Computed values

WC-type RuC, non-spin-polarized by r2SCAN → density 9.58 g/cm³, cohesive energy 6.34 eV/atom, states at Fermi level 0.591 per eV per atom
Ti₄CuC₃ (space group P6₃/mmc), non-spin-polarized by r2SCAN → density 5.24 g/cm³, cohesive energy 6.43 eV/atom, states at Fermi level 0.583 per eV per atom
Sr₆MgTh₆F₃₀ (space group R3̄) by r²SCAN+rVV10 → density 6.46 g/cm³, energy above competing phases 110 meV/atom, cohesive energy 5.86 eV/atom
CsTi₃O₆ (space group C2/m) by r2SCAN → density 4.19 g/cm³, energy above competing phases 5 meV/atom, cohesive energy 6.30 eV/atom, states at Fermi level 0.37 per eV per atom